PET-OMat-S (machine-learned potential) run on TiMoWNiGe8 (space group Pm) finished: enthalpy of formation = -0.1 eV/atom
SevenNet-0 (machine-learned potential) run on monoclinic HfO2 (space group P21/c) finished: enthalpy of formation = -3.6 eV/atom; vs measured: formation enthalpy = -1113 kJ/mol (monoclinic, 298 K)
r2SCAN meta-GGA run on ordered Ba0.5Ca0.5MoO4 (space group I-4) (remark: doubtful: it includes the strain energy of another functional's geometry) finished: enthalpy of formation = -2.8 eV/atom
r2SCAN meta-GGA run on Ag3Cu3Sn2 (space group Pm) finished: enthalpy of formation = 0.1 eV/atom
MACE-MPA-0+D3(BJ) (machine-learned potential) run on CsAsO2 (space group Pbcm) finished: enthalpy of formation = -1.7 eV/atom
DFT (PBEsol) run on Pt12GaGeSn2 (space group I4/mmm) (remark: doubtful: it includes the strain energy of another functional's geometry) finished: enthalpy of formation = -0.3 eV/atom
DFT (PBEsol) run on ordered PtSe0.5Te1.5 (space group Cm) (remark: doubtful) finished: enthalpy of formation = -0.4 eV/atom
DFT-LDA run on ordered InP0.5Sb0.5 (space group R3m) finished: enthalpy of formation = -0.1 eV/atom
DFT (PBE) run on Na4Bi3SbSe8 (space group R-3m) finished: enthalpy of formation = -0.7 eV/atom
revTPSS run on ordered In0.5Ga0.5S0.5Te0.5 (space group C2) finished: enthalpy of formation = -0.3 eV/atom
DFT (PBE) run on ZrGeSi (space group Fdd2) finished: enthalpy of formation = -0.5 eV/atom
DFT-LDA run on Zn6S5Se (space group P-4m2) finished: enthalpy of formation = -0.9 eV/atom